DFT results

1. PtSTe in P2$_1$/m: TM computed band gap E$_g$ 0.00 eV
2. ordered GaTe$_{0.5}$S$_{0.5}$ in P6$_3$mc, 2D slab, 1L: r2SCAN+D3(BJ) computed band gap E$_g$ 1.37 eV
3. SrMgGa$_4$ intermetallic in P-6m2, (11-20) surface, 4.4 Å thick film: HISS computed band gap E$_g$ 0.00 eV
4. TaW$_2$Mo intermetallic in Immm, (010) surface, 6.7 Å thick film: HSE06 computed band gap E$_g$ 0.00 eV
5. Cl$_2$HK in C2/m: r2SCAN computed band gap E$_g$ 6.11 eV
6. HfTi$_5$Ga$_6$ intermetallic in Immm: HISS computed band gap E$_g$ 0.00 eV
7. Hf5S7Se3 in Cm: HISS computed band gap E$_g$ 1.94 eV
8. zirconium molybdenum silicide (Zr$_2$Mo$_3$Si$_4$) in P2$_1$/c, (010) surface, 6.7 Å thick film: r2SCAN+SOC computed band gap E$_g$ 0.00 eV
9. ordered FeSi$_{0.875}$Ge$_{0.125}$ in R3: HSE06 computed band gap E$_g$ 1.40 eV
10. As$_4$Br$_4$SSe$_3$ in Cm: r2SCAN+D3(BJ) computed band gap E$_g$ 1.26 eV
11. BaPdAgZn in R3m, (11-20) surface, 11.2 Å film: OFR2 computed band gap E$_g$ 0.00 eV
12. Ag$_2$In$_2$STe$_3$ in C2: HSE06 computed band gap E$_g$ 1.07 eV